Formula; Space group; System; Theory; Remark; Result
NbSi2; P6222, No. 180; C40 structure, in shear on (0001) along [-12-10], other stresses relaxed; RPBE; -; "true shear stress (at 20.3% shear strain) 20.6 GPa; true shear stress (at 21% shear strain) 20.6 GPa; true shear stress (at 21.9% shear strain) 20.3 GPa; true shear stress (at 22.8% shear strain) 7.54 GPa; true shear stress (at 24.5% shear strain) 6.18 GPa"
Al3Ir; P63/mmc, No. 194; Ir vacancy; RPBE + transition-state theory with r2SCAN vibrations; "the same calculation in r2SCAN missed its lab check on diffusion in compounds; a lower path may exist; may depend on the cell's size; may not be converged with the cell's size; the crystal distorts easily, so it may depend on the cell"; log10 of the defect's own diffusion coefficient in cm²/s at 300 °C (in the basal plane) -23.8
monoclinic HfO2; P21/c; Ti on Hf's site next to interstitial N, charge -1, on the O site with 3 Hf at 2.04 to 2.14 Å; DFT (r2SCAN); such values missed their lab check, which had only other elements; "initial-state Hf 4f binding-energy shift from the perfect crystal (one atom 2.5 Å from the defect's centre) -0.34 eV; initial-state Hf 4f binding-energy shift from the perfect crystal (one atom 3.0 Å from the defect's centre) -0.23 eV; initial-state Hf 4f binding-energy shift from the perfect crystal (one atom 3.6 Å from the defect's centre) -0.03 eV; initial-state Hf 4f binding-energy shift from the perfect crystal (one atom 3.7 Å from the defect's centre) -0.30 eV; initial-state Hf 4f binding-energy shift from the perfect crystal (one atom 4.7 Å from the defect's centre) -0.29 eV"
gaseous YCp2(SiH3); -; name: bis(cyclopentadienyl)(silyl)yttrium; ωB97M-V without VV10//ωB97X-D3(BJ); not checked against measurements; mean static electronic polarizability 26.0 Å³